First-principles data

K2AgF4 in P21/c was studied in r2SCAN+rVV10 (remark: the magnetic order is undecided), where its largest site-resolved magnetic moment equals 0.57 Bohr magnetons, its magnetization equals 0.10 T and its energy of the lowest non-ferromagnetic order relative to the ferromagnetic state equals 0.0 meV per magnetic atom.

Within r²SCAN, BaO6Ra2U in P21/c is found to have a formation enthalpy of -3.23 eV/atom.